Simulation summary

When orthorhombic perovskite lanthanum titanium oxynitride (Imma, no. 74) is calculated with r2SCAN shifted to the HSE06 gap, the computed E_onset − Eg is 0.11 eV, the direct optical absorption onset E_onset at 10 μm⁻¹ is 2.35 eV, the α_dir(589 nm) is 0.13 per μm and the ideal solar cell efficiency for a 0.5 μm thick absorber with direct absorption only is 18.6 %.